Computed values

Calculations on an In atom (neighbours O at 2.08, 2.11, 2.12, 2.14 and 2.18 Å; nearest metal Zn at 3.01 Å; 4.72 Å from the defect) at an O vacancy (charge +1; the missing O was bonded to 4 Zn; nearest metals Zn at 1.9 Å, Zn at 1.9 Å, Zn at 2.7 Å, Zn at 2.7 Å and Zn at 3.4 Å) in amorphous In-Ga-Zn oxide (In:Ga:Zn = 1:1:4) with HSE06 on r2SCAN geometries (remark: a learned potential made the glass; it may ionize in a larger cell; this form is never the stable one in HSE06) yield a spin-up minus spin-down s-electron count in the atomic PAW sphere of 0.002 electrons, a p spin population ρp inside the atom's PAW sphere of 0.000 electrons and a d-orbital spin population in the atom's PAW sphere of 0.001 electrons.

With r2SCAN, we obtain for an O atom (bonded to 2 In and 2 Zn; 3.24 Å from the defect) at an O vacancy (charge 0; the missing O was bonded to 3 In and 1 Zn; nearest metals In at 2.0 Å, In at 2.4 Å, Zn at 2.6 Å, In at 2.8 Å and Zn at 3.4 Å) in amorphous indium zinc oxide with an atomic In:Zn ratio of 1:1 (remark: not checked against measurements; a learned potential made the glass; with the core hole its sign may differ) an O 1s binding energy shift without final-state effects, relative to the O average in the defect-free film of 0.14 eV and a change in the atom's initial-state O 1s binding energy on introducing the defect of 0.03 eV.

Calculations on an O atom (bonded to 1 In, 1 Ga and 1 Zn; 3.62 Å from the defect) at interstitial H (charge +1; as a hydroxyl; nearest metals Zn at 2.5 Å, In at 2.5 Å, Ga at 2.5 Å, Zn at 2.6 Å and In at 2.7 Å) in a-In–Ga–Zn–O with cation ratio In:Ga:Zn = 1:3:2 with LAK on r2SCAN geometries (remark: such values missed their lab check; a learned potential made the glass) yield a ¹⁷O quadrupole coupling constant (C_Q) of -2.11 MHz.

With r2SCAN, we obtain for Co on the Al site at the Σ3 (111)[1-10] symmetric tilt grain boundary of CsCl-type RuAl (3.24 solute atoms per nm²) (remark: the functionals differ on the solute's moment) a μ(Co solute) of 2.11 Bohr magnetons.

With PBEsol, we obtain for the Σ67 (337)[1-10] symmetric tilt grain boundary in diamond-cubic C (remark: not checked against measurements; a lower structure may exist) an interfacial energy of the grain boundary of 3.178 J/m².

Calculations on a Zn atom (bonded to 5 O at 1.96 to 2.19 Å) in amorphous In-Ga-Zn oxide (In:Ga:Zn = 5:1:6) (defect-free, quenched sample 2) with r2SCAN (remark: such values missed their lab check; a learned potential made the glass) yield a ⁶⁷Zn quadrupolar coupling constant C_Q of -18.7 MHz and an asymmetry parameter η of the electric field gradient tensor of 0.23.

With ωB97M-V/SMD//B3LYP-D4, we obtain for the first intermediate in the aqueous cleavage of the Hf-O bond of Hf(OH)3-OZr(OH)3 (a cluster model of doped or mixed HfO2) by HF with H3O⁺ (3 further explicit waters, etchant at 1 mol/L, its parts already together, a path on which the metal first binds the new group; at this point: with the bond whole and a new group other than water on the metal) a bond order (Wiberg) of the Hf–O linkage to the departing fragment of 0.90, an IAO-derived charge of the hafnium center of 1.75 e, a net atomic charge of the leaving O from IAO population analysis of -0.81 e and a Hf-F WBO (newly formed bond) of 0.64.

Calculations on an O atom (of a hydroxyl; neighbours In at 2.26 Å (which has 6 O), In at 2.28 Å (5 O), In at 2.33 Å (6 O); H at 0.980 Å; 0.98 Å from the defect) at interstitial H (charge +1; as a hydroxyl; nearest metals In at 2.7 Å, In at 2.7 Å, Ga at 2.8 Å, In at 2.8 Å and In at 2.9 Å) in amorphous indium gallium oxide with an atomic In:Ga ratio of 1:1 with r2SCAN ΔSCF (remark: a learned potential made the glass; includes a lasting rearrangement of the glass; without the cell's charged background, about 0.2 eV higher per unit of positive charge) yield an O 1s binding energy relative to the average for oxygen in the defect-free film of 1.39 eV.

Calculations on the first intermediate in the aqueous cleavage of the Si-O bond of SiF3-OSi(OH)3 (a cluster model of SiO2) by F⁻ (3 further explicit waters, etchant at 1 mol/L, associative path; at this point: adduct) with B3LYP-D4/C-PCM yield a length of the Si–O bond to the leaving group of 1.645 Å.

Calculations on the dissociation of adsorbed SiH2Cl2 into adsorbed SiHCl2 and H on Rh(111) with harmonic transition-state theory on rev-vdW-DF2 (remark: this method missed its lab check on barriers; it probably has a faster way to split; no saddle was found on the path; a reactant or product has no intact minimum) yield a base-10 logarithm of the per-site reverse rate constant in s⁻¹ at 300 °C and unit coverages of -3.3.

With PBE0-D3(BJ)//ωB97X-D3(BJ), we obtain for the gas-phase dissociation GaCl2(NC4H8) → GaCl2 + NC4H8 (ligand: pyrrolidino) (remark: not checked against measurements) a bond dissociation energy D_0 of 2.94 eV.

With r2SCAN + Boltzmann transport with electron-phonon scattering, we obtain for LuPtP (P-6m2) (remark: this method missed its lab check; the lattice has imaginary phonons at 295 K in one or more functionals; the phonons aren't converged) an electron-phonon resistivity at 295 K along [100] of 31.4 uOhm cm, a phonon-limited electrical resistivity along c at 295 K of 27.7 uOhm cm, an electron-phonon resistivity ρe-ph at 295 K (inverse of the orientationally averaged conductivity) of 30.1 uOhm cm and an electron mean free path at 295 K, ρλ/ρph of 5.46 nm.